DFT results

With DFT (r2SCAN), we obtain for the (110) surface of elpasolite-type K2NaGaF6 (Fm-3m) a surface energy σ of 0.5 J m⁻². With G0W0 with spin-orbit coupling, we obtain for chalcopyrite InLiTe2 a calculated band gap E_g of 2.4 eV. As measured, InLiTe2 (I-42d) has a band gap of 1.46 eV (chalcopyrite).